The reaction O-Mg(EtCp)* + O3 → O-Mg(EtCpO3)* (oxidant's insertion; following O-H* + Mg(EtCp)2 → O-Mg(EtCp)* + EtCpH; the grafted Mg is bonded to one O and one OH of the surface) on α-cristobalite SiO2(101) with 4.9 single silanols per nm² (1.63 nm² cell) was studied in r2SCAN+rVV10, where its ΔZPE‡ (transition state minus adsorbed state) equals 0.01 eV, its ZPE correction to the transition state energy, referenced to the separated reactants equals 0.05 eV, its ZPE(adsorbed state before reaction) − ZPE(separated reactants) equals 0.03 eV and its zero-point energy correction to the reaction energy from the separated reactants to the product equals 0.12 eV.